Computed values

LDA on r2SCAN+rVV10 geometries predicts that a polar o-phase (Pca21) Hf0.5Zr0.5O2 (100) film with 6 layers of metal ions and vacuum on both sides (polar axis c, Hf and Zr in alternate planes, 1×2 cell, bare, doped with 2 Sm for Hf and 1 O vacancy per 51 Å² cell, dopants in the second cation layer at the face with the lower vacuum level before doping) (remark: the same calculation in r2SCAN+rVV10 missed its lab check; the doped film is only metastable with the dopants in the middle; includes a rearrangement of a face with the dopants in the middle) has a segregation energy from the film's middle (negative if favorable) of -0.103 eV per Sm. HSE06 at r2SCAN's lattice predicts that the O self-interstitial (O_i) in ferroelectric orthorhombic hafnium dioxide (charge 0, at a 3-fold site of O, C1 symmetry, local vibrational mode: the only one, mainly a stretch of O-O) (remark: its lab check passed, but had no case like this) has a harmonic wavenumber of 1050 cm-1. r2SCAN+rVV10 with HSE06 band edges gives interstitial Mo (Mo_i) in stibnite antimony(III) sulfide (remark: a lower state may be missing; less sure for a partly filled d or f shell; an unsure finite-size correction) a transition level above valence band (+6/+4) of 0.54 eV and a transition level below conduction band (+6/+4) of 1.29 eV. r2SCAN+rVV10 predicts that (001)-oriented polar orthorhombic ZrO2 (space group Pca2_1) between short-circuited titanium-terminated TiN(111) electrodes (8 cation planes thick, rock-salt TiN strained to fit the film, abrupt single-domain model, polarization counted from cubic fluorite, with 1/2 O removed and 1/2 N added for each outermost cation at its top interface, at the bottom electrode) (remark: this method missed its lab check; a band edge is near the Fermi level in r2SCAN+rVV10, so carriers may spill into the film; includes any change in the interface's bonding) has an effective screening length of 0.063 Å. GGA-PBEsol gives the band of the O-H stretch of hydrogen-bonded OH bonded to Ga and In (one mode per cell) at the reacting site after the step O-H* + HfCl4 → O-HfCl3* + HCl on amorphous InGaZnO4 surface carrying 6.9 × 10¹⁴ OH/cm² (1.2 nm² cell) (remark: not checked against measurements; one small patch, and a learned potential made the glass; the product may have lower forms; rough, from few k-points) an infrared intensity (per cell, summed over both in-plane directions) of 2600 km/mol. LAK on r2SCAN geometries predicts that an O atom (bonded to 3 Ga; 2.78 Å from the defect) at an O vacancy holding one H (charge +1; as H on metal; the missing O was bonded to 2 In and 2 Ga; nearest metals Ga at 1.8 Å, Ga at 2.6 Å, In at 2.7 Å, Ga at 3.5 Å and Ga at 3.5 Å) in amorphous In-Ga oxide (In:Ga = 2:1) (remark: such values missed their lab check; a learned potential made the glass; includes a lasting rearrangement of the glass) has a quadrupole coupling C_Q of ¹⁷O of 6.24 MHz. r²SCAN gives C in place of Si close to the boundary between the SiO2 film and the 4H-SiC(11-20) substrate (0.6 Å into the amorphous SiO2 from interface 2, at a site bonded to 1 C + 3 O) (remark: one site in one model; the same calculation in HSE06 missed its lab check) a transition level above valence band of 4H-SiC (+2/0) of 0.05 eV. HSE gives interstitial H near the Si3N4/Si(111) interface (4.1 Å into the Si from interface 2, bonded to 2 Si at charge +1, bonded to 1 Si at charge -1) (remark: one site in one model; shallow levels aren't counted; its depth differs with its charge) a stable charge with the Fermi level at the VBM of Si of 1 e and a stable charge with the Fermi level at the CBM of Si of -1 e. rev-vdW-DF2 on r2SCAN+rVV10 geometries predicts that one HF molecule in a-SiOₓ (x = 1.75, Si40O70 model) (at one cell's bottleneck, in a ring of 7 Si and 5 O atoms, centred 2 Å from the nearest atom of the undisturbed glass, closest contact H to O 1.42 Å) (remark: not checked against measurements; the glass is a bond-switching model) has a barrier to permeation (highest point of the easiest path through the glass, relative to the free gas) of 0.39 eV and a barrier to diffusion (highest point of the easiest path through the glass, relative to the lowest site) of 0.85 eV. ωB97X-D3(BJ) predicts that the encounter complex of W(CO)5 and HF en route to the oxidative-addition product WHF(CO)5 in the gas phase (singlet) has an entropy at 298 K and 1 bar relative to the separated reactants of -100.5 J/(mol K) and a total Hirshfeld charge on the first reactant's atoms of -0.18 e. PBEsol on r2SCAN geometries predicts that Ti diffusion by exchange with a vacancy in ScAl in Pm-3m, #221 (on Al's site, paired with a vacancy of Al) (remark: the same calculation in r2SCAN missed its lab check; the whole cell distorts, so it may depend on the cell's size; an upper bound) has an activation energy of diffusion at a fixed vacancy concentration of 2.83 eV. r²SCAN predicts that a regular Si-O bond near the interface of SiO2 on Si(001) (0.7 Å into the amorphous SiO2 from interface 1, total charge 0, reaction: Si-O + NH3 → Si-NH2 + H-O) (remark: one path at one site in one model; the bonds that change differ from those named; not checked against measurements) has a reaction energy (final less initial state) of 1.69 eV. r2SCAN ΔSCF on r2SCAN+rVV10 geometries gives a Sn atom (in C7H19N2Sn; bonded to 2 N and C, and to 2 O of the surface) of the adsorbed product of the step O-H* + Sn(iPr)(NMe2)3 → O-Sn(iPr)(NMe2)2* + HNMe2 on hydroxylated (0001) surface of wurtzite ZnO with 5.6 bridging OH groups per nm² (coverage 0.92 per nm²) (remark: its lab check passed, but had no case like this; the slab has an unscreened polarization field; the slab's own field lowers the top's lines by roughly 0.2 eV against the substrate's; its calibration, in a metal, may not carry over; the product may have lower forms) a core-level Sn 3d5/2 binding energy (from the vacuum level of the adsorbate-free surface, calibrated to one measured line) of 489.46 eV. HSE predicts that the H-N pair (H_i–N_As) in ZB gallium(III) arsenide (net spin 1 μB at charge 0 and 0 μB at charge -1, in a metastable form at charge 0) has a transition level above valence band (0/-1) of 0.76 eV and a transition level below conduction band (0/-1) of 0.59 eV. rev-vdW-DF2 predicts that the reaction Mo(C6H6)2* → Mo(cyclo[CCHCHCHCHCH])(C6H6)* + H* on Mo/Si-terminated tetragonal MoSi2(110) (remark: this method missed its lab check) has an activation barrier from the adsorbed reactant of 0.39 eV and an energy of the transition state relative to the gas-phase reactant of -0.53 eV. r2SCAN+rVV10 with PBEsol's Born charges and ε∞ gives Zr-alloyed PbTiO3 perovskite with 1 Zr on the Ti sublattice per 8 formula units (stress-free, space group P4mm, pseudocubic axes a ≤ b ≤ c, single domain at 0 K and fixed strain) (remark: this method missed its lab check; functionals give different forms of the perovskite cell; the cell is polar, so this may be a frozen ferroelectric's response) a permittivity between fields of ±1 MV/cm (along b) of 120, a polarization induced by 1 MV/cm (along b) of 10.54 μC/cm² and an energy density stored at 1 MV/cm (along b) of 5.21 J/cm³.